DFT results

PBEsol gives scandium oxide [No. 43] an E_form of -3.52 eV per atom. When Sc2O3 (Ia-3) is measured, the formation enthalpy is -1910.6 kJ/mol, or -3.9604 eV/atom.

PBEsol predicts that c-sodium tetraselenophosphate has an E_form of -0.74 eV per atom.

PBEsol predicts that BaPbZr₂O₆ [No. 25] has an E_form of -2.95 eV per atom.

PET-MAD-S 1.6 (machine-learned potential) predicts that zinc silicon phosphide [No. 160] (remark: doubtful: it includes the strain energy of another functional's geometry) has an E_form of -0.30 eV per atom. Experiment gives ZnSiP2 (I-42d) a formation enthalpy of -123.9 kJ/mol.

SevenNet-l3i5 (machine-learned potential) predicts that Ba2TiRuO6 [P4/mmm] has an E_form of -2.40 eV per atom.

r2SCAN gives ordered Si₀.₅Sn₀.₅ [No. 119] an E_form of 0.47 eV per atom.

vdW-DF-cx gives TaMo3C4 [Cmmm] (remark: doubtful: it includes the strain energy of another functional's geometry) an E_form of -0.14 eV per atom.

r2SCAN+D4 gives CuAlO2 [R-3m] an E_form of -2.05 eV per atom.

LDA gives TiCoGa₅ [No. 123] (remark: doubtful: it includes the strain energy of another functional's geometry) an E_form of -0.39 eV per atom.

PBE gives Nb₃AsP₂ [No. 8] (ordered, space group Cm, 50% unlike pairs) an E_form of -0.90 eV per atom.

PBE gives Sn2CGe [R3m] an E_form of 0.65 eV per atom.

PBEsol gives TiNbWN₃ [No. 6] an E_form of -1.28 eV per atom.